At the r2SCAN level, Nd2O2(O2) [C2/m] shows a mean Bader charge on neodymium atoms of 2.20 e and a mean Bader charge on oxygen atoms of -1.10 e. According to r2SCAN+U, Ti4VO8 [P1] has a mean Bader charge on titanium atoms of 2.15 e, a mean Bader charge on vanadium atoms of 1.66 e and a mean Bader charge on oxygen atoms of -1.28 e. At the r2SCAN level, Mg3RhIn3Ge2 [P-62m] shows a mean Bader charge on magnesium atoms of 1.57 e, a mean Bader charge on rhodium atoms of -1.74 e, a mean Bader charge on indium atoms of 0.07 e and a mean Bader charge on germanium atoms of -1.60 e. According to r2SCAN+rVV10, RbCdIn2Cl5 [I4/mcm] has a mean Bader charge on rubidium atoms of 0.87 e, a mean Bader charge on cadmium atoms of 1.13 e, a mean Bader charge on indium atoms of 0.80 e and a mean Bader charge on chlorine atoms of -0.72 e. According to r2SCAN, NaZn4P3 [R-3m] has a mean Bader charge on sodium atoms of 0.85 e, a mean Bader charge on zinc atoms of 0.65 e and a mean Bader charge on phosphorus atoms of -1.15 e. At the r2SCAN+rVV10 level, C40H24F4N2O8Ru2 [P-1] shows a mean Bader charge on nitrogen atoms of -1.27 e, a mean Bader charge on hydrogen atoms of 0.08 e, a mean Bader charge on ruthenium atoms of 1.27 e, a mean Bader charge on carbon atoms of 0.26 e, a mean Bader charge on oxygen atoms of -1.19 e and a mean Bader charge on fluorine atoms of -0.69 e. At the r2SCAN+rVV10 level, Rb3K4AgCl8 [C2/m] shows a mean Bader charge on rubidium atoms of 0.84 e, a mean Bader charge on potassium atoms of 0.85 e, a mean Bader charge on silver atoms of 0.63 e and a mean Bader charge on chlorine atoms of -0.82 e. At the r2SCAN+U+rVV10 level, NiCrCl6 [P-31m] shows a mean Bader charge on nickel atoms of 1.14 e, a mean Bader charge on chromium atoms of 1.67 e and a mean Bader charge on chlorine atoms of -0.47 e. According to r2SCAN, CaSn2O5 [Cmcm] has a mean Bader charge on calcium atoms of 1.59 e, a mean Bader charge on tin atoms of 2.55 e and a mean Bader charge on oxygen atoms of -1.34 e. At the r2SCAN level, Ca3InH2 [Cmcm] shows a mean Bader charge on calcium atoms of 1.35 e, a mean Bader charge on indium atoms of -2.41 e and a mean Bader charge on hydrogen atoms of -0.82 e. At the r2SCAN level, Mg8PdBi2 [C2/m] shows a mean Bader charge on magnesium atoms of 1.13 e, a mean Bader charge on palladium atoms of -4.25 e and a mean Bader charge on bismuth atoms of -2.38 e. According to r2SCAN, YScAgAl [F-43m] has a mean Bader charge on yttrium atoms of 1.52 e, a mean Bader charge on scandium atoms of 1.45 e, a mean Bader charge on silver atoms of -1.42 e and a mean Bader charge on aluminum atoms of -1.56 e.